First-principles data

[RPBE] NaScI4, nanosheet: electron affinity = 4.48 eV
[PET-MAD-S 1.6 (machine-learned potential)] Cs2PdCuF6 in Fm-3m: volume = 15.4 Å³ per atom
[r²SCAN] tetragonal dihafnium nitride in #136: density of states within about 0.2 eV of the Fermi level = 0.390 states/eV per atom
[LAK] ZrTiSi4 in C2/m (remark: doubtful: it includes the strain energy of another functional's geometry): formation energy = -0.45 eV per atom
[MACE-MPA-0+D3(BJ) (machine-learned potential)] tetragonal InGaAl2P4 in #115: elastic constant C44 = 53.76 GPa, Poisson's ratio (Hill average) = 0.307, Vickers hardness (empirical estimate) = 6.051 GPa, longitudinal speed of sound in a polycrystal = 6.415 km/s, transverse speed of sound in a polycrystal = 3.388 km/s, elastic Debye temperature = 405.2 K
[GGA-PBEsol] TaNbMoP3 in Amm2: formation energy = -0.95 eV per atom
[GGA-PBE] AlB2N3 in Cmc21, +3.6% shear strain between [010] and [001]: computed smallest direct gap = 4.340 eV
[HSE06@PBE] monoclinic ZrPtS4 in #13: computed band gap = 1.58 eV
[SevenNet-l3i5 (machine-learned potential)] rhombohedral Au2N3I in #166 (remark: doubtful: it relaxed to a cell whose proportions differ from the given one's by over 8%): lowest optical phonon at the zone centre (negative if imaginary) = -68.60 cm⁻¹
[GGA-PBEsol] monoclinic Li4YSbO6 in #5: mean distance from the Sb site to its 6 nearest neighbours = 2.010 Å
[PET-OMat-S (machine-learned potential)] rhombohedral WCuAl10 in #148: lowest optical phonon at the zone centre (negative if imaginary) = 51.14 cm⁻¹
[GGA-PBEsol] ZrNbCrN3 in Imm2, -1.5% biaxial strain in the (001) plane: computed band gap = 0.00 eV